DFT results

Calculations on RuB2 on InP(001) with r²SCAN with HSE06 band edges (remark: this method failed its lab check) yield an n-type SBH of 0.39 eV and a p-type SBH of 0.95 eV.
Calculations on a TiGa$_3$ contact to GaN (10$\bar{1}$0) with r²SCAN with HSE06 band edges (remark: this method failed its lab check) yield an n-type SBH of 0.62 eV and a p-type SBH of 2.53 eV.
Calculations on a pyrochlore Gd$_2$Ti$_2$O$_7$ (110)/cubic GaAs (110) junction with r²SCAN+rVV10 yield a separation work of 0.52 J m-2, a shortest interfacial contact distance of 1.94 Å and an interfacial dipole energy of -1.62 eV.
With r²SCAN+rVV10 with HSE06 band edges, we obtain for tetragonal CdSiAs$_2$ (101) on top of tetragonal CdGeAs$_2$ (101), coincidence cell 2 (remark: not checked against measurements) a valence-band offset (CdSiAs$_2$ minus CdGeAs$_2$) of -0.28 eV and a conduction-band offset (CdSiAs$_2$ minus CdGeAs$_2$) of 0.72 eV.
Calculations on tetragonal ZnGeAs$_2$ (110) on top of cubic AlAs (110) with r²SCAN+rVV10 with dielectric-dependent hybrid r²SCAN band edges (remark: not checked against measurements) yield a valence-band offset (ZnGeAs$_2$ minus AlAs) of 0.78 eV and a conduction-band offset (ZnGeAs$_2$ minus AlAs) of -0.49 eV.
With r²SCAN+rVV10, we obtain for an A15 Cr$_3$Si (110)/cubic ZnS (110) junction a shortest interfacial contact distance of 2.22 Å and an interfacial dipole energy of -0.34 eV.
Calculations on a cubic SrO (100)/tetragonal PbTiO$_3$ (100) junction with r²SCAN+rVV10 yield a separation work of 1.15 J m-2, a shortest interfacial contact distance of 1.88 Å and an interfacial dipole energy of -2.13 eV.
Calculations on the MoSi$_2$ (110)–1L MoSi$_2$N$_4$ interface with r²SCAN+rVV10 yield an unrelaxed work of adhesion of 0.398 J m-2, an interfacial spacing of 3.468 Å, a contact work function of 4.160 eV and an E$_{vac}$(with sheet) − E$_{vac}$(without sheet) of -0.458 eV.
Calculations on orthorhombic InBr (010) on top of tetragonal SrTiN$_2$ (001) with r²SCAN+rVV10 with HSE06 band edges yield a valence-band offset (InBr minus SrTiN$_2$) of -0.28 eV and a conduction-band offset (InBr minus SrTiN$_2$) of -0.89 eV.
With r²SCAN, we obtain for a Nb$_3$Ga contact to 3C-SiC (001) an interface energy per unit area of 1.68 J m-2.
Calculations on monoclinic Zn$_3$Mo$_2$O$_9$ (001) on top of trigonal CaSb$_2$O$_6$ (10$\bar{1}$1) with r²SCAN+rVV10 with HSE06 band edges yield a valence-band offset (Zn$_3$Mo$_2$O$_9$ minus CaSb$_2$O$_6$) of 0.98 eV and a conduction-band offset (Zn$_3$Mo$_2$O$_9$ minus CaSb$_2$O$_6$) of 0.58 eV.
With r²SCAN, we obtain for a LaSi contact to GaAs (001) an interface energy per unit area of -1.15 J m-2.
Calculations on orthorhombic GdScO$_3$ (110) with a hexagonal Tc (10$\bar{1}$1) overlayer with r²SCAN+rVV10 with HSE06 band edges (remark: this method failed a lab check: a barrier's change between two metals on one substrate; 4f levels left out) yield an n-type SBH of 2.75 eV and a p-type SBH of 3.53 eV.
Calculations on Pm-3m LaPd3(100) on Fm-3m CaSe(100) with r²SCAN+rVV10 with HSE06 band edges (remark: this method failed a lab check: a barrier's change between two metals on one substrate) yield an n-type SBH of 1.46 eV and a p-type SBH of 1.39 eV.
With r²SCAN+rVV10, we obtain for Rh(001) on ZrO2(−111) (baddeleyite structure) (remark: this method failed a lab check: a work of adhesion's change between two substrates) an ideal work of separation (W$_{sep}$) of 1.65 J m-2, an effective work of adhesion min(W$_{sep}$, 2γ_metal) of 1.65 J m-2 and a Young–Dupré contact angle of 118 deg.
With a dielectric-dependent hybrid+SOC, we obtain for the β-Ga$_{1.75}$Al$_{0.25}$O$_3$/β-Ga$_{1.25}$Al$_{0.75}$O$_3$ heterojunction on a (001) β-Ga$_2$O$_3$ substrate (remark: this method failed a lab check: barrier for holes) a valence-band offset (β-Ga1.75Al0.25O3 minus β-Ga1.25Al0.75O3) of 0.045 eV.